DFT results

aqueous [Fe(CH3O3S)(H2O)5]²⁺ (octahedral, sextet, ligand bound by 1 sulfuryl O; ligand, in any protonation state: methanesulfonate) was studied in B3LYP-D4/C-PCM with 12 explicit outer waters, where its mean bond length from Fe to the ligand's sulfuryl O equals 1.974 Å, its mean Fe–O(aqua) distance equals 2.044 Å, its no. of H-bonds donated to outer H₂O equals 10 and its number of H-bonds accepted from outer-shell waters equals 2.